First-principles data

Within HSE06, C_Si near the 4H-SiC(1-100)/SiO2 interface (1.1 Å into the 4H-SiC from interface 1, at a site bonded to 3 C + 1 O, Fermi level at the VBM of 4H-SiC, against graphite and Si) (remark: one site in one model; not checked against measurements) is found to have a ΔE_f, charge state +1 of 4.90 eV, a ΔE_f, charge state 0 of 4.72 eV, a ΔE_f, charge state -1 of 8.39 eV and a ΔE_f, charge state -2 of 11.73 eV. the gas-phase reaction MoO2Br2 + SiH(OSiH3)3 → MoH(O)2Br + SiBr(OSiH3)3 (second reactant: a molecular model of a hydride; surface modeled: silica) was studied in transition-state theory with Eckart tunneling on r2SCAN-D4//ωB97X-D3(BJ) (remark: not checked against measurements), where its log₁₀ of the rate coefficient in cm³ molecule⁻¹ s⁻¹ at 100 °C in the high-pressure limit equals -30.1, its log₁₀ of the rate coefficient in cm³ molecule⁻¹ s⁻¹ at 200 °C in the high-pressure limit equals -27.1, its log₁₀ of the rate coefficient in cm³ molecule⁻¹ s⁻¹ at 300 °C in the high-pressure limit equals -25.2 and its log₁₀ of the rate coefficient in cm³ molecule⁻¹ s⁻¹ at 400 °C in the high-pressure limit equals -23.8. the Au vacancy on Au-terminated fluorite AuAl2(100) (unreconstructed surface, lowest-energy termination) was studied in PBEsol + transition-state theory with r2SCAN vibrations (remark: the same calculation in r2SCAN missed its lab check on pure metals' adatoms; its lowest form is 2 × Au vacancy plus Au on Al's site plus Al adatom; a lower path may exist; this ideal face wouldn't be stable in equilibrium), where its log10 of the defect diffusion coefficient in cm²/s at 300 °C equals -12.0. Within harmonic transition-state theory on rev-vdW-DF2, the reaction Rh(acac)(CO)2* → Rh(CH3C(O)CHC(CH2)O)(CO)2* + H* on Rh(111) precovered with 1.3 acac per nm² (1.57 nm² cell, acac: acetylacetonate) (remark: this method missed its lab check on clean surfaces' barriers; may be too fast, as any rise to the separated fragments isn't counted) is found to have a log10(k_1/s⁻¹), forward step, T = 200 °C of 9.0, a log10(k_1/s⁻¹), forward step, T = 300 °C of 9.6, a log10(k_1/s⁻¹), forward step, T = 400 °C of 10.1 and a log10 of the reactive sticking probability at 300 °C, assuming no blocking by the layer of 0.0. Within r2SCAN+rVV10, MgCp2 adsorbed on bare C54-TiSi2(001) (coverage 0.64 per nm², intact) (remark: partly dissociated, with a bond stretched by over 18%; the thin slab distorts; the surface is metastable, as it has a lower form) is found to have a shortest Mg-Ti bond length between adsorbate and surface of 3.24 Å, a shortest Mg-Si bond length between adsorbate and surface of 2.87 Å, a shortest C-Ti bond length between adsorbate and surface of 2.40 Å, a shortest H-Ti bond length between adsorbate and surface of 2.20 Å, a largest Mg-C bond length change, adsorbed minus free molecule of 0.976 Å and a largest Δr(C–C) upon adsorption of -0.024 Å. An O atom (bonded to 3 Ga at 1.82 to 1.97 Å) (the lower in coupling of 2 such) in amorphous Ga-Zn oxide (Ga:Zn = 5:1) (defect-free, quenched sample 1) was studied in r2SCAN with semicore states (remark: such values missed their lab check; a learned potential made the glass), where its oxygen-17 quadrupolar coupling C_Q equals 6.18 MHz. Within r2SCAN+rVV10, scandium-doped Hf0.5Zr0.5O2, antipolar orthorhombic phase (Pbca), 6.25% of cation sites doped, 1.56% of oxygen sites vacant as compensation (ε_xx = ε_yy = 0% referred to the polar phase's (111) plane, this phase's own lowest-energy orientation, one SQS realization, Hf15Zr15Sc2O63) is found to have a CN_eff(Sc) of 6.3, an average first-shell bond length of Sc of 2.143 Å, a CN_eff(Hf) of 6.8, an average first-shell bond length of Hf of 2.133 Å, a CN_eff(Zr) of 6.7 and an average first-shell bond length of Zr of 2.146 Å. Within r2SCAN+rVV10, HfO2:Sn (12.5 cat%) in the monoclinic P21/c phase (fully relaxed Hf28Sn4O64 supercell, one special quasi-random structure) (remark: not checked against measurements) is found to have a shortest lattice parameter of the pseudocubic cell of 5.093 Å, an intermediate pseudo-cubic cell parameter of 5.167 Å and a longest cell edge in the pseudocubic setting of 5.279 Å. The reaction HfCpCl3 → Hf(C5H5)Cl2* + Cl* (HfCpCl3 = trichloro(cyclopentadienyl)hafnium) on bare Cu(111) (0.88 nm² cell, gas at 10 Pa) was studied in transition-state theory on r2SCAN+rVV10 (remark: this method missed its lab check on sticking probabilities), where its Arrhenius activation energy of the reaction from the adsorbed state at 250 °C equals 0.08 eV, its log10 of the prefactor of the reaction from the adsorbed state in s⁻¹ at 250 °C equals 12.6, its log10 of the forward rate constant from the adsorbed state (s⁻¹) at 250 °C equals 11.9, its log10 of the rate constant of the reverse reaction in s⁻¹ at 250 °C equals 10.1 and its base-10 logarithm of the per-site forward rate in s⁻¹ at 250 °C, assuming no reverse reaction equals 4.1. An In atom (bonded to 5 O and 1 H; to 5 O without the defect; 2.44 Å from the defect) at an O vacancy holding one H (charge -1; as H on metal; the missing O was bonded to 1 In, 1 Ga and 2 Zn; nearest metals Ga at 1.7 Å, Zn at 1.9 Å, In at 2.4 Å, Zn at 2.5 Å and Ga at 3.5 Å) in InGaZnO4 (amorphous, quench rate = 3 K/ps) was studied in HSE06 on r2SCAN geometries (remark: such values missed their lab check, which had only other elements; a learned potential made the glass; it may ionize in a larger cell; metals trap two of the electrons, and in HSE06 such forms are almost never as stable as charge +1), where its ¹¹⁵In NMR quadrupolar coupling parameter C_Q equals -226 MHz. Within r2SCAN+rVV10//rev-vdW-DF2, the bond scission of adsorbed NH2 that gives NH* and H* on platinum (111) (remark: the same calculation in rev-vdW-DF2 missed its lab check) is found to have an activation energy from the adsorbed reactant of 1.11 eV. Within ωB97M-V//ωB97X-D3(BJ), the MoO2(C2H5)Br···Al(C2H5)2Br product complex formed by gas-phase ligand exchange between MoO2Br2 and Al(C2H5)3 (multiplicity = 1) (remark: not checked against measurements) is found to have a relative enthalpy ΔH at 298 K (isolated reactants taken as zero) of -169.8 kJ/mol. Within harmonic transition-state theory on r2SCAN+rVV10//rev-vdW-DF2, the reaction HN(CH3)2* → N(CH3)2* + H* on Mo(321) (remark: the same calculation in rev-vdW-DF2 missed its lab check on barriers) is found to have a log10(k_1/s⁻¹), forward step, T = 200 °C of 7.6, a log10(k_1/s⁻¹), forward step, T = 300 °C of 8.5, a log10(k_1/s⁻¹), forward step, T = 400 °C of 9.1, a 300 °C reverse rate constant per site at unit coverages, log10(k/s⁻¹) of -4.2 and a log10 of the fraction of gas-phase collisions with the surface that lead to reaction at 300 °C of 0.0. V_O in a-In-Ga-Zn-O (In:Ga:Zn = 1:3:6) (E_F = E_CBM, μ = ½E(O2)) was studied in HSE06 (relaxed in HSE06) (remark: a learned potential made the glass; not checked against measurements), where its std. dev. over samples of the combined lowest formation energy and long-range migration barrier, charge +2 equals 0.39 eV. Within r2SCAN-D4//PBE0-D3(BJ), the gas-phase reaction TaCpCl4 → TaCl4 + Cp (remark: not checked against measurements) is found to have a bond dissociation enthalpy at 298 K of 258.9 kJ/mol. Within HSE06, vacancy-compensated Na-doped wurtzite Zn0.67Mg0.33O (Na on 4.17% of cation sites, vacancies on 2.08% of O sites) (fully relaxed Zn30Mg16Na2O47 supercell, one special quasi-random structure) (remark: not checked against measurements) is found to have a basal-plane static dielectric constant at fixed strain of 6.87 and a static dielectric constant along c at fixed strain of 8.12. Within r2SCAN + SOC, WRh3 (P63/mmc) (r2SCAN structure) is found to have a resistivity–mean free path product for transport along a, constant-λ approximation of 11.7 ×10⁻¹⁶ Ω m², a ρ₀λ product along c (constant mean free path approximation) of 8.59 ×10⁻¹⁶ Ω m² and a resistivity times electron mean free path (same λ for all states, from the directional mean of the conductivity) of 10.5 ×10⁻¹⁶ Ω m². Zn-doped polar orthorhombic Hf0.5Zr0.5O2 (Pca2₁) with Zn on 6.25% of cation sites and charge-compensating vacancies on 3.12% of O sites (zero external stress, single Hf15Zr15Zn2O62 SQS cell, concerted ferroelectric switching by O migration across the cation layers via Pbcm) was studied in LDA (remark: the same calculation in r2SCAN+rVV10 missed its lab check; real films switch at far lower fields), where its forward-switching intrinsic E_c, from the steepest gradient of the energy–polarization path equals 21.7 MV/cm and its homogeneous-switching coercive field from the path's steepest slope, backward equals 14.6 MV/cm. Within LAK on r2SCAN geometries, a Zn atom (bonded to 4 O; 3.53 Å from the defect) at interstitial H (charge -1; as a hydroxyl; nearest metals Zn at 2.4 Å, Zn at 2.5 Å, In at 2.6 Å, In at 2.8 Å and In at 3.0 Å) in amorphous InGaZnO_x (In/Ga/Zn molar ratio 2/1/1) (remark: such values missed their lab check; a learned potential made the glass; metals trap two of the electrons, and in HSE06 such forms are almost never as stable as charge +1) is found to have a nuclear quadrupole coupling constant C_Q of ⁶⁷Zn of -13.7 MHz. Within ωB97M-V//PBE0-D3(BJ), the gas-phase reaction Pt(iPr-amd)2 → Pt(iPr-amd) + iPr-amd (iPr-amd: N,N'-diisopropylacetamidinato) (remark: not checked against measurements) is found to have a bond dissociation enthalpy at 298 K of 439.8 kJ/mol, a reaction Gibbs energy, Δ_rG, at T = 298 K and p = 1 bar of 366 kJ/mol, a reaction Gibbs energy, Δ_rG, at T = 500 K and p = 1 bar of 315 kJ/mol and a reaction Gibbs energy, Δ_rG, at T = 700 K and p = 1 bar of 266 kJ/mol. Within DD-r2SCAN, the complex formed by B at the Si position and C at the N position (BSi–CN) in beta-trisilicon tetranitride (most stable geometry for each charge state) (remark: the supercell may bias an open shell's anisotropy; not checked against measurements) is found to have a lowest principal value of the force dipole tensor at defect charge q = +1, Fermi level at the top of the valence band (positive when it dilates the crystal) of -25.8 eV, a second-largest principal value of the elastic dipole tensor P_ij at q = +1 with the Fermi level at the valence band edge (positive sign for expansion) of 2.9 eV and a P_max(q = +1, E_F = E_VBM), largest eigenvalue of the elastic dipole tensor (positive = expansion) of 9.0 eV. Within ωB97X-D3(BJ), the reactant complex of the gas-phase oxidative addition Ir(EtCp) + CH3CH2I → Ir(C2H5)(EtCp)I (triplet) is found to have a C-I bond length (bond that breaks during the reaction) of 2.14 Å, a MBO(C–I) for the bond broken during the reaction of 0.97, an Ir–C distance (bond formed in the reaction) of 3.72 Å, a Mayer bond order of the new Ir–C bond made by the reaction of 0.03, an Ir–I distance (bond formed in the reaction) of 2.54 Å and a Mayer bond order of the new Ir–I bond made by the reaction of 0.72. The band of the Ge-H stretch of GeH3 bonded to Si (one mode per cell) at the reacting site after the step GeH4(g) → GeH3* + H* (at two bonded surface atoms (bare Si and bare Si)) on Si(110) covered with hydrogen except at the reacting site (in-plane cell area of 1.3 nm²) was studied in PBEsol (remark: not checked against measurements; the product may have lower forms), where its I_IR per cell (E ⊥ surface) equals 0.1 km/mol. Within r2SCAN ΔSCF on r2SCAN+rVV10 geometries, an N atom (in C8H24N4Ta; bonded to 2 C and Ta; accepting an H bond from O; one of 4 alike) of the adsorbed product of the step O-H* + Ta(NMe2)5 → O-Ta(NMe2)4* + HNMe2 on hydroxylated α-Al2O3(0001) surface with 15.3 bridging OH groups per nm² (adsorbate coverage of 0.73 per nm²) (remark: not checked against measurements; the product may have lower forms) is found to have a core-level N 1s binding-energy shift (relative to N bonded to 2 C and Ta in gaseous Ta(NMe2)5, the mean over its unlike such atoms) of -1.11 eV, an initial-state part of the N 1s shift (relative to N bonded to 2 C and Ta in gaseous Ta(NMe2)5, the mean over its unlike such atoms) of -0.40 eV and a final-state (screening) part of the N 1s shift (relative to N bonded to 2 C and Ta in gaseous Ta(NMe2)5, the mean over its unlike such atoms) of -0.71 eV. Within r2SCAN+rVV10, the reaction B-O + NH3 → B-NH2 + H-O of one molecule with one B-O bond in BSG (Si30B8O72, B:Si = 4:15) (one bond chosen for product stability, 1.37 Å long, coordination 3 O at the attacked B and 2 B at the leaving O, angle at that O 130°) (remark: this method missed its lab check on reaction energies; the glass is a bond-switching model) is found to have a reaction energy relative to the gas-phase molecule and the pristine glass (negative = exothermic) of -0.67 eV. Within ωB97M-V/SMD//B3LYP-D4 with 12 explicit outer waters, the monoanion [Hf(C3H2O4)(OH)3(H2O)]⁻ in water solution (octahedral, singlet, ligand bound by 2 carboxyl O; ligand, in any protonation state: malonate) is found to have a total charge on the outer waters from IAO population analysis of -0.19 e. HCN adsorbed on Al/Rh-terminated RhAl(110) was studied in r2SCAN+rVV10//rev-vdW-DF2 (remark: the same calculation in rev-vdW-DF2 missed its lab check), where its adsorption energy (negative values indicate binding) equals -1.56 eV and its formation energy w.r.t. CH4(g) + NH3(g) + H2(g) equals 2.02 eV. Within HSE06 ΔSCF on r2SCAN+rVV10 geometries, a C atom (in C6H19HfN4; bonded to 3 H and C; one of 2 alike) of the adsorbed product of the step O-Hf(NEtMe)3* + N2H4 → O-Hf(NEtMe)2(NHNH2)* + HNEtMe (earlier: Hf(NEtMe)4 binds at O-H and loses NEtMe as HNEtMe) on α-cristobalite SiO2(101) with 4.9 single silanols per nm² (coverage 0.61 per nm²) (remark: not checked against measurements; the product may have lower forms) is found to have a C 1s binding energy shift relative to C bonded to 3 H and one C in gas-phase Hf(NEtMe)4 of -0.16 eV. Within CCSD(T)//PBE0-D3(BJ), the gas-phase reaction SiH3(NiPr2) + H2O → SiH3(OH) + HNiPr2 (remark: not checked against measurements; the barrier from the reactants' complex may be much higher) is found to have a Δ‡H (one step, 298 K, from separated reactants) of 73.3 kJ/mol. Within r2SCAN, an O atom (bonded to 4 Ga; 2.92 Å from the defect) at interstitial H (charge -1; as H on metal; nearest metals Ga at 1.5 Å, Ga at 2.9 Å, Ga at 2.9 Å, Ga at 3.0 Å and Ga at 3.0 Å) in amorphous Ga2O3 (remark: not checked against measurements; a learned potential made the glass; usually not the lowest form at this charge; includes a lasting rearrangement of the glass; without the cell's charged background, about 0.2 eV higher per unit of positive charge; with the core hole its sign may differ) is found to have an initial-state contribution to the O 1s binding energy shift from the average over O atoms in the defect-free film of 0.44 eV and an O 1s BE shift (initial state only, same atom, defective minus pristine) of 0.03 eV. a (001)-oriented SrMoO3/P4mm-PbZr0.5Ti0.5O3/SrMoO3 heterostructure with MoO2-terminated electrodes under short-circuit boundary conditions (17 cation planes thick, ending in PbO, ordered alloy, cubic perovskite SrMoO3 strained to fit the film, abrupt single-domain model) was studied in TASK on r2SCAN+rVV10 geometries (remark: the same calculation in r2SCAN+rVV10 missed its lab check; sensitive to spin; carriers spilled into the film in r2SCAN+rVV10, so barriers and fields reflect a pinned band edge, not the interface; includes any change in the interface's bonding), where its electron barrier change ΔΦ_n upon polarization switching (away from the electrode minus toward it) equals 1.53 eV. a free pair of neutral argon and platinum atoms (state: lowest found, energy reference: free atoms) was studied in scalar-relativistic Hartree-Fock (remark: not checked against measurements; lacks spin-orbit coupling, which matters here), where its pair interaction energy at an interatomic distance of 1.6 Å equals 11.44 eV, its pair interaction energy at an interatomic distance of 1.8 Å equals 5.088 eV, its pair interaction energy at an interatomic distance of 2 Å equals 2.608 eV, its pair interaction energy at an interatomic distance of 2.2 Å equals 1.537 eV, its pair interaction energy at an interatomic distance of 2.4 Å equals 0.837 eV and its pair interaction energy at an interatomic distance of 2.6 Å equals 0.492 eV.